Calculated properties

slab model of the orthorhombic Pca21 Hf₀.₅Zr₀.₅O₂ (111) surface (free-standing, 5 cation layers), P along c, Hf and Zr ordered on alternate planes, F⁻ adsorption on the positive side and F-for-O substitution on the negative side, 2 of each per 45 Å² by r2SCAN on r2SCAN+rVV10 geometries (remark: not checked against measurements) -> vacuum level difference between the polar faces (positive minus negative) 0.10 eV
slab model of the orthorhombic Pca21 HfO₂ (111) surface (free-standing, 5 cation layers), top and bottom surfaces each losing 4 O per 45 Å² cell and gaining 2 F per O lost, polar direction c by PBEsol on r2SCAN+rVV10 geometries (remark: not checked against measurements) -> vacuum level difference between the polar faces (positive minus negative) -0.46 eV